Simulation summary

We ran MS2 on Ti2Al3 [Fdd2] and found that its density of states within about 0.2 eV of the Fermi energy is 0.548 states/eV per atom. When hexagonal Pd2Ge (-3% biaxial strain parallel to (0001)) is calculated with MS-B86bl, the density of states within about 0.2 eV of the Fermi energy is 0.220 states/eV per atom, the strain energy per atom is 16.95 meV per atom and the mean in-plane stress σ_∥ (positive = tensile) is -5.458 GPa. We ran r2SCAN on tetragonal Hf5Co [P4/mmm, #123] and found that its density of states within about 0.2 eV of the Fermi energy is 1.022 states/eV per atom. When Sc3AlC [P63/mmc] (on the lattice of Sc3AlO) is calculated with HSE12, the density of states within about 0.2 eV of the Fermi energy is 0.138 states/eV per atom. When VGaCo2 [P4/mmm] is calculated with PBEsol, the density of states within about 0.2 eV of the Fermi energy is 0.898 states/eV per atom, the average Fermi velocity is 1.906 10⁵ m/s, the degree of spin polarisation around E_F is 65.06 %, the Voigt–Reuss–Hill shear modulus is 81.47 GPa, the polycrystalline Young's modulus (Hill) is 217.2 GPa and the single-crystal elastic constant C11 is 351.2 GPa. When tetragonal SrCdSi [I-4m2, #119] is calculated with PBEsol, the density of states within about 0.2 eV of the Fermi energy is 0.535 states/eV per atom, the Voigt–Reuss–Hill shear modulus is 27.40 GPa, the polycrystalline Young's modulus (Hill) is 69.50 GPa, the single-crystal elastic constant C11 is 72.30 GPa, the single-crystal elastic constant C12 is 39.41 GPa and the single-crystal elastic constant C13 is 28.75 GPa. We ran r2SCAN+rVV10 on cubic Ba2LaPdO6 [Fm-3m, #225] and found that its density of states within about 0.2 eV of the Fermi energy is 0.854 states/eV per atom. We ran PBEsol on rhombohedral Au3AgZn4 [R-3m, #166] and found that its density of states within about 0.2 eV of the Fermi energy is 0.238 states/eV per atom.